trigonal TaTi₂O₆ (112̄0) surface (P3̄1m, No. 162), 7.4 Å thick film by r2SCAN → electronic DOS in a window of about ±0.2 eV centered on the Fermi energy 0.210 states/eV per atom, spin polarisation of the electronic states near the Fermi level 92.93 %, highest spin moment of any atom 0.735 μB
tetragonal La₃Zn₂ (I4/mmm, No. 139) by PBEsol → electronic DOS in a window of about ±0.2 eV centered on the Fermi energy 1.030 states/eV per atom, Hill shear modulus 22.60 GPa, Hill-averaged Young's modulus 56.23 GPa, elastic tensor component C11 64.18 GPa, elastic tensor component C12 28.69 GPa, elastic tensor component C13 25.44 GPa
hexagonal PdZn₅ (101̄0) surface (P6̄2m, No. 189), 16.3 Å thick film by HSE06 → electronic DOS in a window of about ±0.2 eV centered on the Fermi energy 0.175 states/eV per atom
trigonal Y₂HfN₃ (P3̄m1, No. 164) by HSE06 → electronic DOS in a window of about ±0.2 eV centered on the Fermi energy 0.158 states/eV per atom
tetragonal Cr₃Si₄ (110) surface (I4/mmm, No. 139), 10.7 Å thick film by PBEsol → electronic DOS in a window of about ±0.2 eV centered on the Fermi energy 0.524 states/eV per atom
La2Au4Ag3 (Fmmm), (001) surface, 21.7 Å film by HSE06 → electronic DOS in a window of about ±0.2 eV centered on the Fermi energy 0.406 states/eV per atom
rhombohedral Hf₃ZrC₂N₂ (R3m, No. 160) by r2SCAN → electronic DOS in a window of about ±0.2 eV centered on the Fermi energy 0.221 states/eV per atom
orthorhombic Pd₂Al (001) surface (Pnma, No. 62), 15.6 Å thick film by PBEsol → electronic DOS in a window of about ±0.2 eV centered on the Fermi energy 0.419 states/eV per atom
Zr₂CuZn₆, (0001) thin film, approximately 11 Å thick, indexed in the ordered unit cell, with Ag on the outermost Zn sites by PBEsol → electronic DOS in a window of about ±0.2 eV centered on the Fermi energy 0.667 states/eV per atom
PdS (P63/mmc), (11-20) surface, 7.2 Å film by LDA → electronic DOS in a window of about ±0.2 eV centered on the Fermi energy 0.556 states/eV per atom
Ti4WRu3 (P4/mmm), (110) surface, 8.6 Å film by PBEsol → electronic DOS in a window of about ±0.2 eV centered on the Fermi energy 0.947 states/eV per atom
monoclinic NiNb₂S₄Se₂ (C2/m, No. 12), ultrathin sheet, number of layers: 1 by r2SCAN+D3(BJ) → electronic DOS in a window of about ±0.2 eV centered on the Fermi energy 0.179 states/eV per atom